DFT results

Formula, Space group, Functional, Second-order elastic constant C11 [GPa], Second-order elastic constant C12 [GPa], Second-order elastic constant C13 [GPa], Second-order elastic constant C33 [GPa], Second-order elastic constant C44 [GPa], Second-order elastic constant C14 [GPa]
Zn2In2S5, "R3m, no. 160", r2SCAN+rVV10 and r2SCAN, 109, 49.0, 39.9, 94.9, 17.2, 0.3